1. the gas-phase ion-pair formation e⁻ + Mo(NMe2)4 → Mo(NMe2)3⁺ + NMe2⁻ + e⁻: PBE0-D3(BJ)//ωB97X-D3(BJ) (remark: not checked against measurements; a ground state's spin is unsure) minimum energy thermochemically required for the reaction at 0 K 8.03 eV
2. gas-phase DI channel e⁻ + ZrBr₄ → 2e⁻ + ZrBr₃⁺ + Br: ωB97M-V//ωB97X-D3(BJ) (remark: not checked against measurements) minimum energy thermochemically required for the reaction at 0 K 11.81 eV
3. gas-phase ion-pair formation e⁻ + nPrCHO → nPr⁺ (rearranged) + HCO⁻ + e⁻, parent molecule: butanal: PBE0-D3(BJ)//ωB97X-D3(BJ) (remark: not checked against measurements) minimum energy thermochemically required for the reaction at 0 K 10.45 eV
4. O⁻ formation from gaseous F₃NO by electron-induced ion-pair dissociation, leaving NF₃⁺: r²SCAN-D4//ωB97X-D3(BJ) (remark: not checked against measurements) minimum energy thermochemically required for the reaction at 0 K 14.07 eV
5. H⁻ formation from gaseous Si₂H₃ by electron-induced ion-pair dissociation, leaving SiH₂Si⁺, parent molecule: disilenyl radical: r²SCAN-D4//ωB97X-D3(BJ) (remark: not checked against measurements) minimum energy thermochemically required for the reaction at 0 K 10.03 eV
6. the gas-phase dissociative ionization e⁻ + PCl2Br → PCl2 + Br⁺ + 2 e⁻: PBE0-D3(BJ)//ωB97X-D3(BJ) (remark: not checked against measurements) minimum energy thermochemically required for the reaction at 0 K 14.36 eV
7. I⁻ formation from gaseous C₂F₅I by electron-induced ion-pair dissociation, leaving C₂F₅⁺, parent molecule: pentafluoroiodoethane: ωB97M-V//ωB97X-D3(BJ) (remark: not checked against measurements) minimum energy thermochemically required for the reaction at 0 K 8.40 eV
8. dissociative ionization of gaseous GeH by electron impact to form Ge⁺ + H + 2 e⁻: CCSD(T)//ωB97X-D3(BJ) (remark: not checked against measurements) minimum energy thermochemically required for the reaction at 0 K 10.59 eV
9. the gas-phase ion-pair formation e⁻ + Si(NMe2)(OEt) → Si(OEt)⁺ + NMe2⁻ + e⁻: PBE0-D3(BJ)//ωB97X-D3(BJ) (remark: not checked against measurements) minimum energy thermochemically required for the reaction at 0 K 9.63 eV
10. gas-phase ion-pair formation e⁻ + SiMe3(dmp) → SiMe3⁻ + dmp⁺ (rearranged) + e⁻, dmp: 3-dimethylaminopropyl: ωB97M-V//ωB97X-D3(BJ) (remark: not checked against measurements) minimum energy thermochemically required for the reaction at 0 K 7.91 eV
11. the gas-phase dissociative ionization e⁻ + TiH2Cl → TiHCl + H⁺ + 2 e⁻: ωB97M-V//ωB97X-D3(BJ) (remark: not checked against measurements) minimum energy thermochemically required for the reaction at 0 K 15.95 eV
12. gas-phase ion-pair formation e⁻ + AlMe2(OSiMe3) → AlMe(OSiMe3)⁺ (rearranged) + CH3⁻ + e⁻: B2GP-PLYP-D3(BJ)//ωB97X-D3(BJ) (remark: not checked against measurements) minimum energy thermochemically required for the reaction at 0 K 9.71 eV
13. gas-phase dissociative ionization e⁻ + Hf(OMe)4 → Hf(OMe)3⁺ + OCH3 + 2 e⁻: r²SCAN-D4//ωB97X-D3(BJ) (remark: not checked against measurements) minimum energy thermochemically required for the reaction at 0 K 10.84 eV
14. ClF₄⁻ + F dissociation channel of electron attachment to an isolated ClF₅ molecule: r²SCAN-D4//ωB97X-D3(BJ) (remark: not checked against measurements) minimum energy thermochemically required for the reaction at 0 K -3.38 eV
15. the gas-phase dissociative electron attachment e⁻ + GaMe3(OMe2) → GaMe3⁻ + Me2O: ωB97M-V//ωB97X-D3(BJ) (remark: not checked against measurements) minimum energy thermochemically required for the reaction at 0 K 0.73 eV
16. dissociative electron attachment to gas-phase GeHI yielding H⁻ and GeI: PBE0-D3(BJ)//ωB97X-D3(BJ) (remark: not checked against measurements) minimum energy thermochemically required for the reaction at 0 K 2.05 eV
17. gas-phase dissociative ionization e⁻ + Hf(NMe2)(OEt) → Hf(OEt) + NMe2⁺ + 2 e⁻: PBE0-D3(BJ)//ωB97X-D3(BJ) (remark: not checked against measurements; a ground state's spin is unsure; the ion is taken intact, though it has a lower isomer) minimum energy thermochemically required for the reaction at 0 K 12.45 eV
18. gas-phase ion-pair formation e⁻ + Si(OH)(OtBu) → Si(OH)⁺ + OtBu⁻ + e⁻: r²SCAN-D4//ωB97X-D3(BJ) (remark: not checked against measurements) minimum energy thermochemically required for the reaction at 0 K 9.72 eV
19. Rh(PF₃)⁻ formation through loss of neutral CO in DEA to gaseous Rh(CO)(PF₃): ωB97M-V//ωB97X-D3(BJ) (remark: not checked against measurements) minimum energy thermochemically required for the reaction at 0 K 0.10 eV
20. gas-phase ion-pair formation e⁻ + GeMe2Et → GeMeEt⁺ + CH3⁻ + e⁻: r²SCAN-D4//ωB97X-D3(BJ) (remark: not checked against measurements) minimum energy thermochemically required for the reaction at 0 K 9.75 eV
21. the gas-phase dissociative electron attachment e⁻ + AlCl2(Me-amd) → AlCl(Me-amd)⁻ + Cl, Me-amd: N,N'-dimethylacetamidinato: PBE0-D3(BJ)//ωB97X-D3(BJ) (remark: not checked against measurements) minimum energy thermochemically required for the reaction at 0 K 4.47 eV
22. the gas-phase dissociative ionization e⁻ + HfF2(OH)2 → HfF2(OH) + OH⁺ + 2 e⁻: B2GP-PLYP-D3(BJ)//ωB97X-D3(BJ) (remark: not checked against measurements) minimum energy thermochemically required for the reaction at 0 K 18.69 eV
23. gas-phase ion-pair formation e⁻ + Se(OH)(OMe) → Se(OH)⁻ + OCH3⁺ (rearranged) + e⁻: CCSD(T)//ωB97X-D3(BJ) (remark: not checked against measurements) minimum energy thermochemically required for the reaction at 0 K 7.87 eV
24. the gas-phase dissociative ionization e⁻ + FeCpCl(CO) → FeCp(CO) + Cl⁺ + 2 e⁻: B2GP-PLYP-D3(BJ)//ωB97X-D3(BJ) (remark: not checked against measurements; a ground state's spin is unsure; spin-contaminated) minimum energy thermochemically required for the reaction at 0 K 16.43 eV
25. gas-phase dissociative electron attachment e⁻ + Hdmae → CH2NMe2⁻ + CH2OH, parent molecule: 2-dimethylaminoethanol: r²SCAN-D4//ωB97X-D3(BJ) (remark: not checked against measurements) minimum energy thermochemically required for the reaction at 0 K 3.43 eV
26. fragmentation of gaseous Sc(OH)₂ into Sc(OH) and OH⁻ upon electron capture: B2GP-PLYP-D3(BJ)//ωB97X-D3(BJ) (remark: not checked against measurements) minimum energy thermochemically required for the reaction at 0 K 3.48 eV
27. gas-phase ion-pair formation e⁻ + BMe(OH)2 → B(OH)2⁺ + CH3⁻ + e⁻: CCSD(T)//ωB97X-D3(BJ) (remark: not checked against measurements) minimum energy thermochemically required for the reaction at 0 K 11.23 eV
28. gas-phase dissociative electron attachment e⁻ + nPrSH → CH3CH2CH2S⁻ + H, parent molecule: 1-propanethiol: B2GP-PLYP-D3(BJ)//ωB97X-D3(BJ) (remark: not checked against measurements) minimum energy thermochemically required for the reaction at 0 K 1.72 eV
29. gas-phase ion-pair formation e⁻ + SnHMe2 → SnHMe⁺ (rearranged) + CH3⁻ + e⁻: CCSD(T)//ωB97X-D3(BJ) (remark: not checked against measurements) minimum energy thermochemically required for the reaction at 0 K 8.85 eV
30. MoO₂Cl(AsH₃)⁻ + Cl dissociation channel of electron attachment to an isolated MoO₂Cl₂(AsH₃) molecule: PBE0-D3(BJ)//ωB97X-D3(BJ) (remark: not checked against measurements; a ground state's spin is unsure) minimum energy thermochemically required for the reaction at 0 K 1.63 eV
31. the gas-phase dissociative electron attachment e⁻ + SiFCl2Br → SiFClBr⁻ + Cl: ωB97M-V//ωB97X-D3(BJ) (remark: not checked against measurements) minimum energy thermochemically required for the reaction at 0 K 1.80 eV
32. SnH(CO)⁻ + H dissociation channel of electron attachment to an isolated SnH₂(CO) molecule: PBE0-D3(BJ)//ωB97X-D3(BJ) (remark: not checked against measurements) minimum energy thermochemically required for the reaction at 0 K 1.15 eV